formula & space group & system & functional & remark & result \\
\hline
CuMg2W4SbO16 & P2/c & - & HSEsol & - & volume 11.9 Å³ per atom \\
tetragonal Rh₂TiGe (rhodium titanium germanide) & #139 & - & r²SCAN & - & formation energy -0.83 eV per atom \\
half-Heusler NbRuSb & #216 & - & r²SCAN & - & magnetic moment 0.00 μB per atom \\
cubic Bi₃Co₃O₁₁ (bismuth cobalt oxide) & #201 & - & r²SCAN & the magnetic order is undecided & magnetic moment 0.12 μB per atom \\
monoclinic CdInAlGeP₄ & #7 & - & HSE & - & magnetic moment 0.00 μB per atom \\
(101̄0) α-sodium disulfide surface & - & - & r2SCAN+rVV10 & - & surface energy 0.58 J/m² \\
orthorhombic MnTiO₄ (manganese titanium oxide) & #65 & - & r²SCAN & - & bulk modulus 244 GPa \\
KHgB2CN & Cm & (001) surface & r2SCAN+rVV10 & - & surface energy 0.32 J/m² \\
cadmium silicon phosphide chalcopyrite & - & - & r²SCAN & - & volume 21.2 Å³ per atom \\
orthorhombic Na₅NdO₄ (sodium neodymium oxide) & #71 & (011) face & r²SCAN & may be polar & surface energy 0.71 J/m² \\
Rh5CuIn6 & Pmmn & - & r2SCAN+rVV10 & - & density 10.74 g/cm³; energy above competing phases 46 meV/atom; cohesive energy 4.49 eV/atom; states at Fermi level 0.35 per eV per atom \\
hexagonal Sr₃AlN₃ (strontium aluminum nitride) & #176 & - & r2SCAN+rVV10 & - & magnetic moment 0.00 μB per atom \\
orthorhombic Ca-Au-Tl-In compound CaAuTlIn & #51 & - & r²SCAN & - & density 9.38 g/cm³; energy above competing phases 54 meV/atom; cohesive energy 3.02 eV/atom; states at Fermi level 0.35 per eV per atom \\
(001) K2NiF4-type dicalcium silicate surface & - & - & r²SCAN & - & ionization energy 4.07 eV \\
monoclinic CuNi₃Te₄ (copper nickel telluride) & #12 & (112) face, NM calculation & r2SCAN+rVV10 & - & work function 4.74 eV \\
CaCo3As8O16 & P2/m & - & r²SCAN & - & volume 14.8 Å³ per atom \\
BaNiCu4 & P-6m2 & - & r²SCAN & - & shear modulus 33 GPa; Young's modulus 87 GPa \\
GeSeS & P42/nmc & - & r²SCAN & - & volume 25.9 Å³ per atom \\
(101̄4) rhombohedral Ca-Ni-Au compound Ca₃Ni₃Au₂ surface & #166 & NM calculation & r²SCAN & - & surface energy 1.03 J/m² \\
rhombohedral Ca₂AlTaO₆ (calcium aluminum tantalum oxide) & #146 & - & r²SCAN & - & shear modulus 69 GPa; Young's modulus 180 GPa \\
LiCu3ZnSi2S7 & P1 & (100) surface & the study of adsorption in HSE06 (starting from r2SCAN's structures) & - & adsorption energy of H by HSE06 1.26 eV \\
CaRhTeO6 & P312 & (0001) surface & r²SCAN & - & adsorption energy of H2O on a metal or metalloid ion -1.19 eV; adsorption energy of NH3 on a metal or metalloid ion -1.08 eV; adsorption energy of H2O on a metal or metalloid ion less that of NH3 -0.11 eV \\
tetragonal CuBe₂AlSe₄ (copper beryllium aluminum selenide) & #82 & - & HSE & - & theoretical band gap 3.02 eV \\
tetragonal BiNb₆O₁₀(AsO₄)₅ & #81 & - & r2SCAN+rVV10 & - & density 5.16 g/cm³; energy above competing phases 73 meV/atom; cohesive energy 5.50 eV/atom \\